DFT results

[Meep, on r²SCAN] V-Mn-Ru compound V3Mn2Ru in #123, gap: HSE06, wavelength: 365, period: 100, width: 30, height: 150: wire-grid extinction ratio at 365 nm = 43.1 dB, wire-grid transmittance at 365 nm = 67 %
[Meep, on r²SCAN+U with the gap of HSE06] Ti2V4O9 (titanium vanadium oxide) in #165: wire-grid extinction ratio at 365 nm = 2.1 dB, wire-grid transmittance at 365 nm = 81 %
[Meep, on r²SCAN] CaPdGe (calcium palladium germanide) in #62: wire-grid extinction ratio at 365 nm = 18.8 dB, wire-grid transmittance at 365 nm = 63 %
[Meep, on r²SCAN+rVV10 with the gap of HSE06] HgCd3Te4 (mercury cadmium telluride) in #121: wire-grid extinction ratio at 365 nm = 17.0 dB, wire-grid transmittance at 365 nm = 71 %
[Meep, on r²SCAN] Ba3Cu4As4 (barium copper arsenide) in #71: wire-grid extinction ratio at 365 nm = 29.6 dB, wire-grid transmittance at 365 nm = 65 %
[Meep, on r²SCAN] Tb2PtAl6Si4 (terbium platinum aluminum silicide) in #166: wire-grid extinction ratio at 365 nm = 32.8 dB, wire-grid transmittance at 365 nm = 65 %
[Meep, on r²SCAN+U with the gap of HSE06] rhodochrosite (MnCO3) in R-3c: wire-grid extinction ratio at 365 nm = 0.0 dB, wire-grid transmittance at 365 nm = 96 %
[Meep, on r²SCAN] NdCrB4 (neodymium chromium boride) in #55: wire-grid extinction ratio at 365 nm = 28.7 dB, wire-grid transmittance at 365 nm = 65 %
[Meep, on PBEsol] Co3Pd4 in C2/m, gap: HSE06, wavelength: 365, period: 100, width: 30, height: 150: wire-grid extinction ratio at 365 nm = 26.3 dB, wire-grid transmittance at 365 nm = 70 %
[an index that was given by hand] NaCl-type scandium bismuthide, gap: HSE06, wavelength: 365, period: 100, width: 30, height: 150 (remark: with an index that was given by hand): wire-grid extinction ratio at 365 nm = 31.9 dB, wire-grid transmittance at 365 nm = 68 %, film's refractive index n at 365 nm = 2.35, film's extinction coefficient k at 365 nm = 3.24
[Meep, on r²SCAN+U with the gap of HSE06] Cu2Ta2O7 (copper tantalum oxide) in #15: wire-grid extinction ratio at 365 nm = 0.0 dB, wire-grid transmittance at 365 nm = 96 %
[Meep, on r²SCAN] U-Os-Ga compound UOsGa3 in #221: wire-grid extinction ratio at 365 nm = 33.2 dB, wire-grid transmittance at 365 nm = 64 %
[Meep, on r²SCAN+rVV10] Ba-Au-Bi compound BaAuBi in #187: wire-grid extinction ratio at 365 nm = 28.2 dB, wire-grid transmittance at 365 nm = 65 %
[Meep, on r²SCAN] HfZr3C4 (hafnium zirconium carbide) in #166: wire-grid extinction ratio at 365 nm = 23.5 dB, wire-grid transmittance at 365 nm = 66 %
[Meep, on r²SCAN] ScNiB2 (scandium nickel boride) in #62: wire-grid extinction ratio at 365 nm = 21.2 dB, wire-grid transmittance at 365 nm = 65 %
[Meep, on r²SCAN+rVV10] Hf2PSe2 in #166: wire-grid extinction ratio at 365 nm = 23.9 dB, wire-grid transmittance at 365 nm = 68 %
[Meep, on r²SCAN] Er-Pt compound Er3Pt in #62: wire-grid extinction ratio at 365 nm = 18.6 dB, wire-grid transmittance at 365 nm = 63 %
[Meep, on r²SCAN] Mg-Zr compound Mg3Zr5 in #38: wire-grid extinction ratio at 365 nm = 25.8 dB, wire-grid transmittance at 365 nm = 69 %
[Meep, on r²SCAN+U with the gap of HSE06] AgPS in #62: wire-grid extinction ratio at 365 nm = 15.8 dB, wire-grid transmittance at 365 nm = 74 %
[Meep, on r²SCAN+U with the gap of HSE06] Fe21O23 in P1: wire-grid extinction ratio at 365 nm = 3.6 dB, wire-grid transmittance at 365 nm = 89 %
[Meep, on r²SCAN+U with the gap of HSE06] Ti2VO5 (titanium vanadium oxide) in #15: wire-grid extinction ratio at 365 nm = 0.5 dB, wire-grid transmittance at 365 nm = 94 %
[Meep, on r²SCAN+rVV10] 1T-vanadium diselenide in #164: wire-grid extinction ratio at 365 nm = 27.5 dB, wire-grid transmittance at 365 nm = 66 %
[Meep, on r²SCAN+rVV10] Au2SiTe2Se in #44: wire-grid extinction ratio at 365 nm = 26.1 dB, wire-grid transmittance at 365 nm = 66 %
[Meep, on r²SCAN] Ba-Ir-Au compound Ba12Ir2Au5 in #6, gap: HSE06, wavelength: 365, period: 100, width: 30, height: 150: wire-grid extinction ratio at 365 nm = 12.6 dB, wire-grid transmittance at 365 nm = 58 %
[Meep, on r²SCAN with the gap of HSE06] BiCuS2 in Pnma: wire-grid extinction ratio at 365 nm = 28.7 dB, wire-grid transmittance at 365 nm = 65 %
[Meep, on r²SCAN] Ba5Ag2Bi in I4/mcm, gap: HSE06, wavelength: 365, period: 100, width: 30, height: 150: wire-grid extinction ratio at 365 nm = 17.2 dB, wire-grid transmittance at 365 nm = 62 %
[Meep, on PBEsol] MnP-type vanadium arsenide in #62, gap: HSE06, wavelength: 365, period: 100, width: 30, height: 150: wire-grid extinction ratio at 365 nm = 35.6 dB, wire-grid transmittance at 365 nm = 63 %
[an index that was given by hand] MnAl2Si (manganese aluminum silicide) in #194, gap: HSE06, wavelength: 365, period: 100, width: 30, height: 150 (remark: with an index that was given by hand): wire-grid extinction ratio at 365 nm = 40.4 dB, wire-grid transmittance at 365 nm = 63 %, film's refractive index n at 365 nm = 3.29, film's extinction coefficient k at 365 nm = 2.97
[Meep, on r²SCAN+rVV10] Ac3Mg2Zn9 in Immm: wire-grid extinction ratio at 365 nm = 27.4 dB, wire-grid transmittance at 365 nm = 70 %
[Meep, on r²SCAN+rVV10] zirconium pentatelluride in #63: wire-grid extinction ratio at 365 nm = 24.6 dB, wire-grid transmittance at 365 nm = 66 %
[Meep, on r²SCAN] HfCuSiAs in #129: wire-grid extinction ratio at 365 nm = 35.9 dB, wire-grid transmittance at 365 nm = 63 %
[Meep, on r²SCAN+U] Bi5Fe2O12 (bismuth iron oxide) in #12: wire-grid extinction ratio at 365 nm = 7.3 dB, wire-grid transmittance at 365 nm = 81 %